Calculated properties

Within HSE06, a substitutional vanadium impurity at the Sc site in Al7ScN8 (#8) (ordered phase of the alloy) is found to have a distance from the V atom to its nearest neighbour, N (charge +2) of 1.80 Å, a displacement of the V atom from the lattice site (charge +2) of 0.04 Å, a distance from the V atom to its nearest neighbour, N (charge +1) of 1.86 Å, a displacement of the V atom from the lattice site (charge +1) of 0.02 Å, a distance from the V atom to its nearest neighbour, N (charge 0) of 1.95 Å and a displacement of the V atom from the lattice site (charge 0) of 0.00 Å.